- K2Po in Fm-3m, neutral Po vacancy, 24-atom cell: PBEsol calculated largest spacing between adjacent energy levels near the Fermi level 1.153 eV, calculated gap between the highest occupied and lowest unoccupied levels 0.330 eV
- titanium trisulfide in No. 11: HSE03 calculated largest spacing between adjacent energy levels near the Fermi level 0.881 eV, calculated gap between the highest occupied and lowest unoccupied levels 0.881 eV; vs experiment: band gap = 1.3 eV